{"formula": "a-SiO2 with a surface OH coverage of 4.1 per nm²", "case": "reaction O-[C4H12NSi]* + AlMe2(OiPr) → O-AlMe(OiPr)* + [C4H12NSi]Me (AlMe2(OiPr) = isopropoxodimethylaluminium) at a full inhibitor layer of bis(dimethylamino)dimethylsilane (bound by SiMe2(NMe2)2 + H* → SiC4H12N* + C2H7N; 2.1 per nm²), less one molecule per cell,, 1.45 nm² cell", "xc": "r²SCAN+rVV10", "remark": "one patch of a glass that a learned potential made; the reference layer relaxed to a lower form; the slab has a lower form", "net Bader charge of the reacting O atom at the TS [e]": -1.71, "net Bader charge of the reacting Si atom at the TS [e]": 3.03, "net Bader charge of the reacting Al atom at the TS [e]": 2.52, "net Bader charge of the reacting C atom at the TS [e]": -0.72}